DFT results

compound & case & method & remark & s-channel spin population in the atom's projector augmented-wave sphere [electrons] & p-orbital spin population in the atom's PAW sphere [electrons] & d-orbital spin population in the atom's PAW sphere [electrons] \\
\hline
amorphous InGaZnO4 of low density (5.53 g/cm³) & Zn atom (neighbours O at 1.94, 1.98, 2.00, 2.20 and 2.27 Å; H at 1.79 Å; nearest metal Ga at 2.88 Å; 1.79 Å from the defect) at interstitial H (charge 0; as H on metal; nearest metals Zn at 1.8 Å, Zn at 1.8 Å, Zn at 2.8 Å, Ga at 3.1 Å and Ga at 3.1 Å) & LAK on r²SCAN geometries & a learned potential made the glass; the structure isn't a minimum in HSE06; this form is never the stable one in HSE06 & -0.013 & -0.011 & 0.104 \\